Simulation summary

CdPb4STe4 [R3m], +2.4% shear strain between [11-20] and [1-100] by DFT-PBEsol -> lowest optical phonon at the zone centre (negative if imaginary) 32.22 cm⁻¹
InAu2Bi [Pm], at 8 GPa by PET-OMat-S (machine-learned potential) (remark: doubtful: it relaxed to a cell whose proportions differ from the given one's by over 8%) -> lowest optical phonon at the zone centre (negative if imaginary) 39.03 cm⁻¹
PdTeSe [P21/c], +1.6% uniaxial strain along [010], other dimensions held by r2SCAN+rVV10 -> lowest optical phonon at the zone centre (negative if imaginary) 41.16 cm⁻¹
Zn2TaMg [Fm-3m] by HSE12 -> lowest optical phonon at the zone centre (negative if imaginary) 149.1 cm⁻¹
In3TlH4Te4 [P1] by r2SCAN+D3(BJ) (remark: doubtful: the result may have an error that comes from the set-up or the analysis) -> lowest optical phonon at the zone centre (negative if imaginary) -91.30 cm⁻¹
HgGa2Se4 (mercury selenogallate) [P-42m] by DFT-r2SCAN -> lowest optical phonon at the zone centre (negative if imaginary) 41.90 cm⁻¹
orthorhombic magnesium silicon nitride, +0.75% biaxial strain in the (100) plane by DFT-r2SCAN -> lowest optical phonon at the zone centre (negative if imaginary) 222.8 cm⁻¹, mean electronic relative permittivity 4.091, long-wavelength refractive index (mean over directions) 2.022
Ga2CdSiN4 [I-42m], at 10 GPa by DFT-r2SCAN -> lowest optical phonon at the zone centre (negative if imaginary) 153.4 cm⁻¹
NiPtMoTa [Pmmm] by PET-OMat-S (machine-learned potential) -> lowest optical phonon at the zone centre (negative if imaginary) 110.3 cm⁻¹
Cd3Hg3Se2Te4 [Cm], +1.2% uniaxial strain along [010] by DFT-r2SCAN -> lowest optical phonon at the zone centre (negative if imaginary) 18.34 cm⁻¹
AgCdAlS3 [Cm] by DFT-PBEsol -> lowest optical phonon at the zone centre (negative if imaginary) 38.54 cm⁻¹
AgSeO4 [P-1] by DFT-PBEsol -> lowest optical phonon at the zone centre (negative if imaginary) 61.01 cm⁻¹
Zn3TeS2 [I212121] by Stillinger-Weber (force field) -> lowest optical phonon at the zone centre (negative if imaginary) -58.78 cm⁻¹
SrAl4O7 (strontium dialuminate) [C2/c], -1% uniaxial strain along [010] by DFT-PBEsol -> lowest optical phonon at the zone centre (negative if imaginary) 95.56 cm⁻¹, mean electronic relative permittivity 2.844, long-wavelength refractive index (mean over directions) 1.686 [observed: unstrained SrAl4O7 (C2/c): refractive index = 1.614 (at 589 nm, least principal value)]
In2LaNaBr6 [R3] by DFT-r2SCAN -> lowest optical phonon at the zone centre (negative if imaginary) 30.98 cm⁻¹, mean electronic relative permittivity 3.610, long-wavelength refractive index (mean over directions) 1.900, birefringence (extraordinary less ordinary index) -0.031
ScZrRh2 [P4/mmm] by DFT-PBEsol -> lowest optical phonon at the zone centre (negative if imaginary) 108.6 cm⁻¹, resistivity from phonons at 300 K (in the basal plane) 20.81 μΩ cm, resistivity from phonons at 300 K (along c) 17.90 μΩ cm, electron-phonon coupling constant λ 0.557, electrons' mean free path at 300 K 5.315 nm